Calculated properties

polar Pca2₁ HfO2 with cation-site fractions of 6.25% Y and 6.25% Ta ((001) thin film under +2% epitaxial strain, equal biaxial, one Hf28Y2Ta2O64 SQS supercell, single-domain, Cartesian 1 along the longest lattice vector of the polar cell, 3 along +P with fluorite as the zero of polarization) was studied in PBEsol (remark: not checked against measurements), where its piezoelectric constant e33 equals -2.05 C m⁻², its piezoelectric constant e31 equals -3.04 C m⁻², its piezoelectric constant e32 equals -1.82 C m⁻², its piezoelectric constant e15 equals -0.59 C m⁻² and its piezoelectric constant e24 equals 0.48 C m⁻².
Within PBEsol, the polar Pca2₁ phase of ZrO2 with 3.12 cat.% Mg and compensating vacancies on 1.56% of O sites ((111) thin film under +3% epitaxial strain, equal biaxial, one Zr31MgO63 SQS supercell, single-domain, Cartesian 1 along the longest lattice vector of the polar cell, 3 along +P with fluorite as the zero of polarization) (remark: not checked against measurements; the polar phase is strongly distorted) is found to have a piezoelectric constant e33 of -1.13 C m⁻², a piezoelectric constant e31 of -1.51 C m⁻², a piezoelectric constant e32 of -2.10 C m⁻², a piezoelectric constant e15 of -0.15 C m⁻² and a piezoelectric constant e24 of 1.02 C m⁻².
wz-AlN with a cation-site La concentration of 8.33% ((0001) thin film under 0% biaxial strain, one quasirandom Al44La4N48 supercell, monodomain state) was studied in PBEsol (remark: not checked against measurements), where its piezoelectric constant e33 equals 1.61 C m⁻², its piezoelectric constant e31 equals -0.63 C m⁻², its piezoelectric constant e15 equals -0.47 C m⁻² and its clamped-film piezoelectric coefficient e31,f equals -1.19 C m⁻².
wurtzite AlN with Gd on 8.33% of the cation sites ((0001) film at -2% biaxial strain, one quasi-random Al44Gd4N48 cell, single domain) was studied in r2SCAN+rVV10 (remark: not checked against measurements), where its piezoelectric constant e33 equals 1.23 C m⁻², its piezoelectric constant e31 equals -0.72 C m⁻², its piezoelectric constant e15 equals -0.51 C m⁻² and its clamped-film piezoelectric coefficient e31,f equals -1.11 C m⁻².
polar Pca2₁ ZrO2 with cation-site fractions of 12.5% La and 12.5% Nb (cell and ions relaxed to zero stress, single Zr24La4Nb4O64 SQS cell, single-domain state, 1 along the long axis, 3 along P measured from the fluorite phase) was studied in LDA (remark: not checked against measurements), where its piezoelectric constant e33 equals -1.84 C m⁻², its piezoelectric constant e31 equals -2.04 C m⁻², its piezoelectric constant e32 equals -1.92 C m⁻², its piezoelectric constant e15 equals -0.19 C m⁻² and its piezoelectric constant e24 equals 1.20 C m⁻².
Within PBEsol, polar orthorhombic (Pca21) Hf0.5Zr0.5O2 with Mg on 3.12% of the cation sites and compensating vacancies on 1.56% of the O sites ((001) film at -3% biaxial strain, one quasi-random Zr16Hf15MgO63 cell, single domain, axis 1 the long one and 3 along the polarization as counted from fluorite) (remark: not checked against measurements; functionals disagree widely) is found to have a piezoelectric constant e33 of -0.19 C m⁻².
wz-GaN with a cation-site La concentration of 8.33% ((0001) thin film under +3% biaxial strain, one quasirandom Ga44La4N48 supercell, monodomain state) was studied in PBEsol (remark: not checked against measurements), where its piezoelectric constant e33 equals 1.30 C m⁻², its piezoelectric constant e31 equals -0.20 C m⁻², its piezoelectric constant e15 equals -0.17 C m⁻² and its clamped-film piezoelectric coefficient e31,f equals -0.60 C m⁻².
Within LDA, wurtzite GaN with Dy on 8.33% of the cation sites (stress-free, one quasi-random Ga44Dy4N48 cell, single domain) (remark: not checked against measurements) is found to have a piezoelectric constant e33 of 1.11 C m⁻², a piezoelectric constant e31 of -0.52 C m⁻², a piezoelectric constant e15 of -0.32 C m⁻² and a clamped-film piezoelectric coefficient e31,f of -0.89 C m⁻².
ZrO2, polar orthorhombic phase (Pca21) ((111)-oriented film, ε = +2% (biaxial), monodomain, x1 along the long cell axis, x3 along P referenced to fluorite) was studied in r2SCAN+rVV10 (remark: not checked against measurements), where its piezoelectric constant e33 equals -1.62 C m⁻², its piezoelectric constant e31 equals -2.57 C m⁻², its piezoelectric constant e32 equals -2.14 C m⁻², its piezoelectric constant e15 equals -0.41 C m⁻² and its piezoelectric constant e24 equals 0.76 C m⁻².
the polar Pca2₁ phase of Hf0.5Zr0.5O2 with 6.25 cat.% Sc and compensating vacancies on 1.56% of O sites ((001) thin film under +2% epitaxial strain, equal biaxial, one Hf15Zr15Sc2O63 SQS supercell, single-domain, Cartesian 1 along the longest lattice vector of the polar cell, 3 along +P with fluorite as the zero of polarization) was studied in r²SCAN (remark: not checked against measurements), where its piezoelectric constant e33 equals -1.88 C m⁻², its piezoelectric constant e31 equals -3.07 C m⁻², its piezoelectric constant e32 equals -1.89 C m⁻², its piezoelectric constant e15 equals -0.59 C m⁻² and its piezoelectric constant e24 equals 0.44 C m⁻².
HfO2 (polar orthorhombic, No. 29) doped with Sc on 12.5% of cation sites and F on 6.25% of anion sites (cell and ions relaxed to zero stress, single Hf28Sc4O60F4 SQS cell, single-domain state, 1 along the long axis, 3 along P measured from the fluorite phase) was studied in HSE06 (remark: not checked against measurements), where its piezoelectric constant e33 equals -1.11 C m⁻², its piezoelectric constant e31 equals -1.78 C m⁻², its piezoelectric constant e32 equals -1.36 C m⁻², its piezoelectric constant e15 equals -0.36 C m⁻² and its piezoelectric constant e24 equals 0.41 C m⁻².
the polar Pca2₁ phase of Hf0.75Zr0.25O2 with 6.25 cat.% Sr and compensating vacancies on 3.12% of O sites (cell and ions relaxed to zero stress, single Hf23Zr7Sr2O62 SQS cell, single-domain state, 1 along the long axis, 3 along P measured from the fluorite phase) was studied in r²SCAN (remark: not checked against measurements), where its piezoelectric constant e33 equals -1.28 C m⁻², its piezoelectric constant e31 equals -1.47 C m⁻², its piezoelectric constant e32 equals -1.70 C m⁻², its piezoelectric constant e15 equals -0.35 C m⁻² and its piezoelectric constant e24 equals 0.49 C m⁻².
Within r²SCAN, wz-Al0.75Sc0.25N with a cation-site Gd concentration of 8.33% (stress-free, Al32Sc12Gd4N48 SQS supercell, one configuration, monodomain) (remark: not checked against measurements) is found to have a piezoelectric constant e33 of 2.23 C m⁻², a piezoelectric constant e31 of -0.69 C m⁻², a piezoelectric constant e15 of -0.30 C m⁻² and a clamped-film piezoelectric coefficient e31,f of -1.89 C m⁻².
polar orthorhombic (Pca21) ZrO2 with Ta on 6.25% of the cation sites and N on 3.12% of the anion sites (stress-free, one quasi-random Zr30Ta2O62N2 cell, single domain, axis 1 the long one and 3 along the polarization as counted from fluorite) was studied in PBEsol (remark: not checked against measurements), where its piezoelectric constant e33 equals -1.50 C m⁻², its piezoelectric constant e31 equals -1.78 C m⁻², its piezoelectric constant e32 equals -1.87 C m⁻², its piezoelectric constant e15 equals -0.33 C m⁻² and its piezoelectric constant e24 equals 0.82 C m⁻².
wz-Al0.83Sc0.17N with a cation-site Lu concentration of 4.17% (stress-free, Al38Sc8Lu2N48 SQS supercell, one configuration, monodomain) was studied in r²SCAN (remark: not checked against measurements), where its piezoelectric constant e33 equals 1.91 C m⁻², its piezoelectric constant e31 equals -0.66 C m⁻², its piezoelectric constant e15 equals -0.28 C m⁻² and its clamped-film piezoelectric coefficient e31,f equals -1.52 C m⁻².
Within HSE06, Pca21-phase Hf0.5Zr0.5O2 doped with 6.25% Ga and 6.25% Sc (cation-site basis) and containing 3.12% compensating O vacancies (O-site basis) (cell and ions relaxed to zero stress, single Hf14Zr14Ga2Sc2O62 SQS cell, single-domain state, 1 along the long axis, 3 along P measured from the fluorite phase) (remark: not checked against measurements; the polar phase is strongly distorted; a more distorted form of the stress-free polar phase is lower) is found to have a piezoelectric constant e33 of -1.42 C m⁻², a piezoelectric constant e31 of -1.83 C m⁻², a piezoelectric constant e32 of -1.53 C m⁻², a piezoelectric constant e15 of -0.24 C m⁻² and a piezoelectric constant e24 of 0.50 C m⁻².
wurtzite AlN with Mg on 25% of the cation sites and Si on 25% of the cation sites (stress-free, one quasi-random Al24Mg12Si12N48 cell, single domain) was studied in HSE06 (remark: not checked against measurements), where its piezoelectric constant e33 equals 1.48 C m⁻², its piezoelectric constant e31 equals -0.55 C m⁻², its piezoelectric constant e15 equals -0.29 C m⁻² and its clamped-film piezoelectric coefficient e31,f equals -1.02 C m⁻².
Within HSE06, ZrO2 (polar orthorhombic, No. 29) doped with Gd on 12.5% of cation sites and F on 6.25% of anion sites (cell and ions relaxed to zero stress, single Zr28Gd4O60F4 SQS cell, single-domain state, 1 along the long axis, 3 along P measured from the fluorite phase) (remark: not checked against measurements) is found to have a piezoelectric constant e33 of -1.19 C m⁻², a piezoelectric constant e31 of -1.76 C m⁻², a piezoelectric constant e32 of -1.42 C m⁻², a piezoelectric constant e15 of -0.28 C m⁻² and a piezoelectric constant e24 of 0.57 C m⁻².
Within PBEsol, polar orthorhombic (Pca21) ZrO2 with Y on 6.25% of the cation sites and compensating vacancies on 1.56% of the O sites ((001) film at +1% biaxial strain, one quasi-random Zr30Y2O63 cell, single domain, axis 1 the long one and 3 along the polarization as counted from fluorite) (remark: not checked against measurements) is found to have a piezoelectric constant e33 of -1.67 C m⁻², a piezoelectric constant e31 of -1.73 C m⁻², a piezoelectric constant e32 of -1.72 C m⁻², a piezoelectric constant e15 of -0.32 C m⁻² and a piezoelectric constant e24 of 0.68 C m⁻².
polar orthorhombic (Pca21) Hf0.5Zr0.5O2 with Sr on 3.12% of the cation sites and compensating vacancies on 1.56% of the O sites ((001) film at -1% biaxial strain, one quasi-random Zr16Hf15SrO63 cell, single domain, axis 1 the long one and 3 along the polarization as counted from fluorite) was studied in PBEsol (remark: not checked against measurements), where its piezoelectric constant e33 equals -1.13 C m⁻², its piezoelectric constant e31 equals -0.97 C m⁻², its piezoelectric constant e32 equals -1.64 C m⁻², its piezoelectric constant e15 equals -0.12 C m⁻² and its piezoelectric constant e24 equals 0.72 C m⁻².
Within PBEsol, wurtzite GaN with Be on 25% of the cation sites and Hf on 25% of the cation sites (stress-free, one quasi-random Ga24Be12Hf12N48 cell, single domain) (remark: not checked against measurements) is found to have a piezoelectric constant e33 of 1.71 C m⁻², a piezoelectric constant e31 of -0.40 C m⁻², a piezoelectric constant e15 of -0.13 C m⁻² and a clamped-film piezoelectric coefficient e31,f of -1.22 C m⁻².
Within r2SCAN+rVV10, polar orthorhombic (Pca21) Hf0.5Zr0.5O2 with Zn on 3.12% of the cation sites and compensating vacancies on 1.56% of the O sites ((111) film at 0% biaxial strain, one quasi-random Zr16Hf15ZnO63 cell, single domain, axis 1 the long one and 3 along the polarization as counted from fluorite) (remark: not checked against measurements) is found to have a piezoelectric constant e33 of -1.41 C m⁻², a piezoelectric constant e31 of -1.58 C m⁻², a piezoelectric constant e32 of -1.67 C m⁻², a piezoelectric constant e15 of -0.22 C m⁻² and a piezoelectric constant e24 of 0.64 C m⁻².
wurtzite AlN with La on 16.7% of the cation sites ((0001) film at -2% biaxial strain, one quasi-random Al40La8N48 cell, single domain) was studied in PBEsol (remark: not checked against measurements), where its piezoelectric constant e33 equals 1.02 C m⁻², its piezoelectric constant e31 equals -0.73 C m⁻², its piezoelectric constant e15 equals -0.74 C m⁻² and its clamped-film piezoelectric coefficient e31,f equals -1.08 C m⁻².
Within r²SCAN, Sn-doped polar orthorhombic HfO2 (Pca2₁) with Sn on 6.25% of cation sites ((111) thin film under +2% epitaxial strain, equal biaxial, one Hf30Sn2O64 SQS supercell, single-domain, Cartesian 1 along the longest lattice vector of the polar cell, 3 along +P with fluorite as the zero of polarization) (remark: not checked against measurements) is found to have a piezoelectric constant e33 of -2.07 C m⁻², a piezoelectric constant e31 of -4.02 C m⁻², a piezoelectric constant e32 of -2.15 C m⁻², a piezoelectric constant e15 of -0.69 C m⁻² and a piezoelectric constant e24 of 0.45 C m⁻².
wurtzite Al0.67Sc0.33N with Gd on 12.5% of the cation sites (stress-free, one quasi-random Al26Sc16Gd6N48 cell, single domain) was studied in r2SCAN+rVV10 (remark: not checked against measurements), where its piezoelectric constant e33 equals 2.62 C m⁻², its piezoelectric constant e31 equals -0.77 C m⁻², its piezoelectric constant e15 equals -0.27 C m⁻² and its clamped-film piezoelectric coefficient e31,f equals -2.52 C m⁻².
Within LDA, wurtzite GaN with Mg on 4.17% of the cation sites and O on 4.17% of the anion sites (stress-free, one quasi-random Ga46Mg2N46O2 cell, single domain) (remark: not checked against measurements) is found to have a piezoelectric constant e33 of 0.86 C m⁻², a piezoelectric constant e31 of -0.48 C m⁻², a piezoelectric constant e15 of -0.33 C m⁻² and a clamped-film piezoelectric coefficient e31,f of -0.70 C m⁻².
Within r²SCAN, Zn-Si co-doped wurtzite AlN with 16.7% Zn and 16.7% Si on the cation sites ((0001) thin film under +1% biaxial strain, one quasirandom Al32Zn8Si8N48 supercell, monodomain state) (remark: not checked against measurements) is found to have a piezoelectric constant e33 of 1.31 C m⁻², a piezoelectric constant e31 of -0.42 C m⁻², a piezoelectric constant e15 of -0.23 C m⁻² and a clamped-film piezoelectric coefficient e31,f of -0.79 C m⁻².
Within r2SCAN+rVV10, polar orthorhombic (Pca21) ZrO2 with Zn on 3.12% of the cation sites and compensating vacancies on 1.56% of the O sites ((001) film at 0% biaxial strain, one quasi-random Zr31ZnO63 cell, single domain, axis 1 the long one and 3 along the polarization as counted from fluorite) (remark: not checked against measurements) is found to have a piezoelectric constant e33 of -1.51 C m⁻², a piezoelectric constant e31 of -1.61 C m⁻², a piezoelectric constant e32 of -1.93 C m⁻², a piezoelectric constant e15 of -0.22 C m⁻² and a piezoelectric constant e24 of 0.68 C m⁻².
Within r²SCAN, polar orthorhombic ZrO2 containing Si on 3.12% of cation sites and uncompensated V_O on 1.56% of O sites (cell and ions relaxed to zero stress, single Zr31SiO63 SQS cell, single-domain state, 1 along the long axis, 3 along P measured from the fluorite phase) (remark: not checked against measurements) is found to have a piezoelectric constant e33 of -1.63 C m⁻², a piezoelectric constant e31 of -1.72 C m⁻², a piezoelectric constant e32 of -1.59 C m⁻², a piezoelectric constant e15 of -0.32 C m⁻² and a piezoelectric constant e24 of 1.03 C m⁻².
Ga-La co-doped wurtzite AlN with 16.7% Ga and 16.7% La on the cation sites (stress-free, Al32Ga8La8N48 SQS supercell, one configuration, monodomain) was studied in PBEsol (remark: not checked against measurements), where its piezoelectric constant e33 equals 1.24 C m⁻², its piezoelectric constant e31 equals -0.58 C m⁻², its piezoelectric constant e15 equals -0.54 C m⁻² and its clamped-film piezoelectric coefficient e31,f equals -1.01 C m⁻².
Within r²SCAN, wz-Al0.67Sc0.33N with a cation-site Ga concentration of 16.7% ((0001) thin film under +2% biaxial strain, one quasirandom Al24Sc16Ga8N48 supercell, monodomain state) (remark: not checked against measurements) is found to have a piezoelectric constant e33 of 2.95 C m⁻², a piezoelectric constant e31 of -0.61 C m⁻², a piezoelectric constant e15 of -0.12 C m⁻² and a clamped-film piezoelectric coefficient e31,f of -2.66 C m⁻².
wz-AlN with a cation-site Sc concentration of 16.7% ((0001) thin film under +2% biaxial strain, one quasirandom Al40Sc8N48 supercell, monodomain state) was studied in PBEsol (remark: not checked against measurements), where its piezoelectric constant e33 equals 2.72 C m⁻², its piezoelectric constant e31 equals -0.65 C m⁻², its piezoelectric constant e15 equals -0.17 C m⁻² and its clamped-film piezoelectric coefficient e31,f equals -2.25 C m⁻².